Simulation summary

crystal & symmetry & system & functional & remark & result \\
\hline
BaMgAl2Si & Imm2 & - & SCAN+rVV10 & doubtful: it includes the strain energy of another functional's geometry & formation energy per atom -0.3 eV/atom \\
tetragonal NbZr2Si2 & P4/mbm & - & PET-OMAD-S (machine-learned potential) & - & formation energy per atom -0.9 eV/atom \\
tetragonal PbTl4Te3 & I4/mcm & Br_Te defect (8-fold site), 1 in 12 & rMS-RPBEl & doubtful & substitution energy -0.2 eV \\
tetragonal In4Pt & P4/nbm & (101)-oriented surface, 8.5 Å film & DFT (LDA) & - & near-Fermi-level density of states (DOS, window half-width ≈ 0.2 eV) 0.504 states/eV per atom \\
SrCaPtCuAl4 & Pm & - & BEEF-vdW & - & near-Fermi-level density of states (DOS, window half-width ≈ 0.4 eV) 0.424 states/eV per atom \\
tetragonal Cu2SrSiS4 & I-42m & (100)-oriented surface, 6.1 Å film & DFT-PBEsol & - & electron affinity χ 3.4 eV \\
Nb3CN2 & Cmc21 & neutral Nb vacancy (next to 1 C and 5 N), 24-atom cell & DFT-r2SCAN & - & average outward breathing displacement of the defect's nearest neighbours 0.087 Å; maximum atomic displacement in the host lattice 0.120 Å \\
trigonal W3TaSe6Te2 & P3m1 & - & r2SCAN+D3(BJ) & - & unit cell dimension a 3.389 Å; cell length c 26.62 Å \\
trigonal SnSi3C2Ge2 & P3m1 & v_C× defect (site 1 of 4), 48-atom cell, from the pure elements & DFT-r2SCAN & - & formation enthalpy 0.7 eV \\
hexagonal Sn2Ni4CaSr & P-6m2 & - & WC & doubtful: it includes the strain energy of another functional's geometry & formation energy per atom -0.4 eV/atom \\
In4Ga3As6Sb & Cm & Sn substituting for As (site 2 of 6), 1 in 18 & r2SCAN+D3(BJ) & - & substitution energy 1.7 eV \\
Hf6CoPd2 & Amm2 & - & DFT-r2SCAN & - & near-Fermi-level density of states (DOS, window half-width ≈ 0.2 eV) 0.980 states/eV per atom \\